We ran r²SCAN on Cr$_4$AsP$_3$ in Pmm2 and found that its mean atoms-in-molecules (AIM) charge on Cr is 1.06 e, its mean atoms-in-molecules (AIM) charge on As is -0.93 e and its mean atoms-in-molecules (AIM) charge on P is -1.10 e.
When BaRh$_2$Sb$_2$ in P4/nmm is calculated with r²SCAN, the mean atoms-in-molecules (AIM) charge on Ba is 1.27 e, the mean atoms-in-molecules (AIM) charge on Rh is -0.68 e and the mean atoms-in-molecules (AIM) charge on Sb is 0.05 e.
We ran r²SCAN on Ti$_3$WC$_4$ in I4/mmm and found that its mean atoms-in-molecules (AIM) charge on Ti is 1.78 e, its mean atoms-in-molecules (AIM) charge on W is 1.80 e and its mean atoms-in-molecules (AIM) charge on C is -1.78 e.
When Y6Rh2Te3S in C2/m is calculated with r2SCAN+rVV10, the mean atoms-in-molecules (AIM) charge on Y is 1.71 e, the mean atoms-in-molecules (AIM) charge on Rh is -2.26 e, the mean atoms-in-molecules (AIM) charge on Te is -1.39 e and the mean atoms-in-molecules (AIM) charge on S is -1.56 e.
When Ti$_2$NiZn$_2$ in P4/nmm is calculated with r²SCAN, the mean atoms-in-molecules (AIM) charge on Ti is 0.97 e, the mean atoms-in-molecules (AIM) charge on Ni is -0.88 e and the mean atoms-in-molecules (AIM) charge on Zn is -0.48 e.
We ran r²SCAN on BaB$_4$O$_6$F$_2$ in P2$_1$/c and found that its mean atoms-in-molecules (AIM) charge on Ba is 1.73 e, its mean atoms-in-molecules (AIM) charge on B is 2.45 e, its mean atoms-in-molecules (AIM) charge on O is -1.63 e and its mean atoms-in-molecules (AIM) charge on F is -0.87 e.
When NaAgMoBr$_6$ in P$\bar{3}$1c is calculated with r2SCAN+U+rVV10, the mean atoms-in-molecules (AIM) charge on Na is 0.86 e, the mean atoms-in-molecules (AIM) charge on Ag is 0.58 e, the mean atoms-in-molecules (AIM) charge on Mo is 1.71 e and the mean atoms-in-molecules (AIM) charge on Br is -0.53 e.
When Ba$_7$CoV$_6$O$_{21}$Cl$_4$ in Cmcm is calculated with r2SCAN+U, the mean atoms-in-molecules (AIM) charge on Ba is 1.67 e, the mean atoms-in-molecules (AIM) charge on Co is 1.43 e, the mean atoms-in-molecules (AIM) charge on V is 2.26 e, the mean atoms-in-molecules (AIM) charge on O is -1.12 e and the mean atoms-in-molecules (AIM) charge on Cl is -0.80 e.
We ran r²SCAN on Ba2InSn3 in Cm and found that its mean atoms-in-molecules (AIM) charge on Ba is 1.23 e, its mean atoms-in-molecules (AIM) charge on In is -0.43 e and its mean atoms-in-molecules (AIM) charge on Sn is -0.68 e.
When Zr$_2$Mo$_4$Ga$_3$C$_3$ in C2/c is calculated with r²SCAN, the mean atoms-in-molecules (AIM) charge on Zr is 1.65 e, the mean atoms-in-molecules (AIM) charge on Mo is 0.79 e, the mean atoms-in-molecules (AIM) charge on Ga is -0.53 e and the mean atoms-in-molecules (AIM) charge on C is -1.63 e.
When Np$_3$HfZr$_2$N$_6$ in C2/m is calculated with r²SCAN, the mean atoms-in-molecules (AIM) charge on Np is 1.60 e, the mean atoms-in-molecules (AIM) charge on Hf is 2.18 e, the mean atoms-in-molecules (AIM) charge on Zr is 2.04 e and the mean atoms-in-molecules (AIM) charge on N is -1.84 e.
When Ba$_2$LaPd$_4$Sn$_3$ in P$\bar{4}$m2 is calculated with r²SCAN, the mean atoms-in-molecules (AIM) charge on Ba is 1.25 e, the mean atoms-in-molecules (AIM) charge on La is 1.36 e, the mean atoms-in-molecules (AIM) charge on Pd is -0.91 e and the mean atoms-in-molecules (AIM) charge on Sn is -0.08 e.
When Rb2Cd2InCl7 in I4/mmm is calculated with r2SCAN+rVV10, the mean atoms-in-molecules (AIM) charge on Rb is 0.88 e, the mean atoms-in-molecules (AIM) charge on Cd is 1.23 e, the mean atoms-in-molecules (AIM) charge on In is 0.85 e and the mean atoms-in-molecules (AIM) charge on Cl is -0.72 e.
We ran r2SCAN+rVV10 on C$_{12}$H$_8$CuIN$_4$ in P$\bar{1}$ and found that its mean atoms-in-molecules (AIM) charge on Cu is 0.56 e, its mean atoms-in-molecules (AIM) charge on C is 0.36 e, its mean atoms-in-molecules (AIM) charge on N is -1.30 e, its mean atoms-in-molecules (AIM) charge on H is 0.11 e and its mean atoms-in-molecules (AIM) charge on I is -0.53 e.
When Zr$_2$ZnN in P6$_3$/mmc is calculated with r²SCAN, the mean atoms-in-molecules (AIM) charge on Zr is 1.55 e, the mean atoms-in-molecules (AIM) charge on Zn is -1.12 e and the mean atoms-in-molecules (AIM) charge on N is -1.98 e.
When CsNpOsO$_6$ in Imma is calculated with r²SCAN, the mean atoms-in-molecules (AIM) charge on Cs is 0.92 e, the mean atoms-in-molecules (AIM) charge on Np is 2.82 e, the mean atoms-in-molecules (AIM) charge on Os is 2.48 e and the mean atoms-in-molecules (AIM) charge on O is -1.04 e.
When BaNbTeO$_6$ in P$\bar{3}$1c is calculated with r²SCAN, the mean atoms-in-molecules (AIM) charge on Ba is 1.72 e, the mean atoms-in-molecules (AIM) charge on Nb is 2.75 e, the mean atoms-in-molecules (AIM) charge on Te is 2.95 e and the mean atoms-in-molecules (AIM) charge on O is -1.24 e.
When YMgCuAu in F$\bar{4}$3m is calculated with r²SCAN, the mean atoms-in-molecules (AIM) charge on Y is 1.68 e, the mean atoms-in-molecules (AIM) charge on Mg is 1.53 e, the mean atoms-in-molecules (AIM) charge on Cu is -1.12 e and the mean atoms-in-molecules (AIM) charge on Au is -2.08 e.
We ran r²SCAN on SrCu2GeSe4 in Ama2 and found that its mean atoms-in-molecules (AIM) charge on Sr is 1.55 e, its mean atoms-in-molecules (AIM) charge on Cu is 0.37 e, its mean atoms-in-molecules (AIM) charge on Ge is 0.99 e and its mean atoms-in-molecules (AIM) charge on Se is -0.82 e.
We ran r2SCAN+U on Bi$_2$FeSbO$_8$ in Cmmm and found that its mean atoms-in-molecules (AIM) charge on Bi is 2.30 e, its mean atoms-in-molecules (AIM) charge on Fe is 1.95 e, its mean atoms-in-molecules (AIM) charge on Sb is 3.02 e and its mean atoms-in-molecules (AIM) charge on O is -1.19 e.
When Y$_4$Sc$_2$Zn$_3$C$_3$ in C2/c is calculated with r²SCAN, the mean atoms-in-molecules (AIM) charge on Y is 1.68 e, the mean atoms-in-molecules (AIM) charge on Sc is 1.61 e, the mean atoms-in-molecules (AIM) charge on Zn is -1.03 e and the mean atoms-in-molecules (AIM) charge on C is -2.27 e.
We ran r²SCAN on alpha-silver antimony sulfide in C2/c and found that its mean atoms-in-molecules (AIM) charge on Ag is 0.43 e, its mean atoms-in-molecules (AIM) charge on Sb is 1.22 e and its mean atoms-in-molecules (AIM) charge on S is -0.82 e.
When Sr$_2$LaGaO$_5$ in Fmmm is calculated with r²SCAN, the mean atoms-in-molecules (AIM) charge on Sr is 1.60 e, the mean atoms-in-molecules (AIM) charge on La is 2.08 e, the mean atoms-in-molecules (AIM) charge on Ga is 1.82 e and the mean atoms-in-molecules (AIM) charge on O is -1.42 e.
When Cs2LiTiSb2 in Ibam is calculated with r2SCAN+rVV10, the mean atoms-in-molecules (AIM) charge on Cs is 0.68 e, the mean atoms-in-molecules (AIM) charge on Li is 0.87 e, the mean atoms-in-molecules (AIM) charge on Ti is 1.24 e and the mean atoms-in-molecules (AIM) charge on Sb is -1.74 e.
We ran r2SCAN+rVV10 on HgInGaSe$_4$ in I$\bar{4}$ and found that its mean atoms-in-molecules (AIM) charge on Hg is 0.40 e, its mean atoms-in-molecules (AIM) charge on In is 1.12 e, its mean atoms-in-molecules (AIM) charge on Ga is 1.06 e and its mean atoms-in-molecules (AIM) charge on Se is -0.65 e.
We ran r2SCAN+rVV10 on Fr$_4$TeSe in P4/mmm and found that its mean atoms-in-molecules (AIM) charge on Fr is 0.73 e, its mean atoms-in-molecules (AIM) charge on Te is -1.44 e and its mean atoms-in-molecules (AIM) charge on Se is -1.48 e.
We ran r2SCAN+rVV10 on PbSnS3 in Pnma and found that its mean atoms-in-molecules (AIM) charge on Pb is 1.08 e, its mean atoms-in-molecules (AIM) charge on Sn is 1.69 e and its mean atoms-in-molecules (AIM) charge on S is -0.92 e.
When C12H11I2N2ORh in P-1 is calculated with r2SCAN+rVV10, the mean atoms-in-molecules (AIM) charge on N is -1.28 e, the mean atoms-in-molecules (AIM) charge on H is 0.08 e, the mean atoms-in-molecules (AIM) charge on Rh is 0.82 e, the mean atoms-in-molecules (AIM) charge on C is 0.24 e, the mean atoms-in-molecules (AIM) charge on O is -1.20 e and the mean atoms-in-molecules (AIM) charge on I is -0.44 e.
We ran r²SCAN on potassium dichromate in C2/c and found that its mean atoms-in-molecules (AIM) charge on K is 0.90 e, its mean atoms-in-molecules (AIM) charge on Cr is 2.18 e and its mean atoms-in-molecules (AIM) charge on O is -0.88 e.
When Fe$_3$RhAs$_8$ in P2/m is calculated with r²SCAN, the mean atoms-in-molecules (AIM) charge on Fe is 0.35 e, the mean atoms-in-molecules (AIM) charge on Rh is -0.10 e and the mean atoms-in-molecules (AIM) charge on As is -0.12 e.
When RaGd$_2$PdO$_5$ in P4/mbm is calculated with r²SCAN, the mean atoms-in-molecules (AIM) charge on Ra is 1.57 e, the mean atoms-in-molecules (AIM) charge on Gd is 2.11 e, the mean atoms-in-molecules (AIM) charge on Pd is 0.73 e and the mean atoms-in-molecules (AIM) charge on O is -1.30 e.
We ran r²SCAN on La$_2$Pt$_3$AlSi$_4$ in P$\bar{4}$m2 and found that its mean atoms-in-molecules (AIM) charge on La is 1.58 e, its mean atoms-in-molecules (AIM) charge on Pt is -1.83 e, its mean atoms-in-molecules (AIM) charge on Al is 1.66 e and its mean atoms-in-molecules (AIM) charge on Si is 0.17 e.